Computed values

Calculations on HfNbO6Sr2 in P4/m with MACE-MPA-0 (machine-learned potential) yield an elastic constant C44 of 69.85 GPa, a Poisson's ratio (Hill average) of 0.273, a longitudinal speed of sound in a polycrystal of 6.279 km/s, a transverse speed of sound in a polycrystal of 3.507 km/s and an elastic Debye temperature of 484.9 K.
With PET-OMat-S (machine-learned potential), we obtain for tetragonal ReMnAl$_2$Ge$_2$ in P$\bar{4}$m2 an elastic constant C44 of 56.74 GPa.
Calculations on CuAu-ordered Ga$_2$PAs with SevenNet-0 (machine-learned potential) yield an elastic constant C44 of 35.02 GPa, a Poisson's ratio (Hill average) of 0.309, a Vickers hardness (empirical estimate) of 4.488 GPa, a longitudinal speed of sound in a polycrystal of 4.839 km/s, a transverse speed of sound in a polycrystal of 2.542 km/s and an elastic Debye temperature of 301.4 K.
With PET-OMAD-S (machine-learned potential), we obtain for rhombohedral Sn$_4$S$_5$Se$_3$ in R3m an elastic constant C44 of 22.37 GPa, a Poisson's ratio (Hill average) of 0.223, a longitudinal speed of sound in a polycrystal of 3.809 km/s, a transverse speed of sound in a polycrystal of 2.274 km/s and an elastic Debye temperature of 259.3 K.
With PET-MAD-S 1.6 (machine-learned potential), we obtain for hcp iridium in P6$_3$/mmc an elastic constant C44 of 99.82 GPa.
With DFT (PBEsol), we obtain for NaO3F in P213 an elastic constant C44 of 14.39 GPa, a Poisson's ratio (Hill average) of 0.335, a longitudinal speed of sound in a polycrystal of 4.098 km/s, a transverse speed of sound in a polycrystal of 2.043 km/s and an elastic Debye temperature of 298.3 K.
Calculations on hexagonal Pt$_3$N in P6$_3$22 with PET-OMat-S (machine-learned potential) yield an elastic constant C44 of 40.34 GPa, a Poisson's ratio (Hill average) of 0.451, a longitudinal speed of sound in a polycrystal of 3.719 km/s, a transverse speed of sound in a polycrystal of 1.115 km/s and an elastic Debye temperature of 157.1 K.
Calculations on tetragonal Al$_3$PAs$_2$ in I$\bar{4}$m2 with GFN1-xTB (tight binding) yield an elastic constant C44 of 41.26 GPa, a Poisson's ratio (Hill average) of 0.300, a Vickers hardness (empirical estimate) of 4.733 GPa, a longitudinal speed of sound in a polycrystal of 5.714 km/s, a transverse speed of sound in a polycrystal of 3.052 km/s and an elastic Debye temperature of 364.9 K.
Calculations on tetragonal Cs$_6$CoZnCl$_{10}$ in I$\bar{4}$2m with PET-OMat-S (machine-learned potential) yield an elastic constant C44 of 8.05 GPa, a Poisson's ratio (Hill average) of 0.276, a longitudinal speed of sound in a polycrystal of 2.422 km/s, a transverse speed of sound in a polycrystal of 1.347 km/s and an elastic Debye temperature of 134.6 K.
With rigid-ion Morse (force field), we obtain for geikielite (magnesium metatitanate) in R$\bar{3}$ an elastic constant C44 of 56.58 GPa.
With DFT (PBEsol), we obtain for Ca3NSb in Pm-3m (on the lattice of Ca3NBi) an elastic constant C44 of 50.17 GPa, a Poisson's ratio (Hill average) of 0.157, a longitudinal speed of sound in a polycrystal of 5.748 km/s, a transverse speed of sound in a polycrystal of 3.666 km/s and an elastic Debye temperature of 423.0 K.
Calculations on hexagonal NbP (niobium monophosphide) in P$\bar{6}$m2 (in the unit cell of WP) with PET-OMAD-S (machine-learned potential) yield an elastic constant C44 of 239.3 GPa, a Poisson's ratio (Hill average) of 0.299, a longitudinal speed of sound in a polycrystal of 7.661 km/s, a transverse speed of sound in a polycrystal of 4.104 km/s and an elastic Debye temperature of 563.0 K.
Calculations on rhombohedral In$_2$GaAlO$_6$ in R3 with MACE-MPA-0 (machine-learned potential) yield an elastic constant C44 of 72.92 GPa, a Poisson's ratio (Hill average) of 0.291, a longitudinal speed of sound in a polycrystal of 6.583 km/s, a transverse speed of sound in a polycrystal of 3.571 km/s and an elastic Debye temperature of 533.5 K.
With vdW-DF-cx, we obtain for tetragonal In$_2$PSb in P$\bar{4}$m2 an elastic constant C44 of 28.98 GPa, a Poisson's ratio (Hill average) of 0.300, a Vickers hardness (empirical estimate) of 3.493 GPa, a longitudinal speed of sound in a polycrystal of 3.957 km/s, a transverse speed of sound in a polycrystal of 2.114 km/s and an elastic Debye temperature of 224.6 K.
With PET-OMat-S (machine-learned potential), we obtain for trigonal TaNb$_3$Mo$_2$C$_3$ in P3m1 an elastic constant C44 of 78.11 GPa, a Poisson's ratio (Hill average) of 0.306, a longitudinal speed of sound in a polycrystal of 6.301 km/s, a transverse speed of sound in a polycrystal of 3.332 km/s and an elastic Debye temperature of 463.9 K.
With MACE-MPA-0 (machine-learned potential), we obtain for YTiO2S in P4/mmm an elastic constant C44 of 24.46 GPa, a Poisson's ratio (Hill average) of 0.334, a longitudinal speed of sound in a polycrystal of 6.566 km/s, a transverse speed of sound in a polycrystal of 3.281 km/s and an elastic Debye temperature of 447.9 K.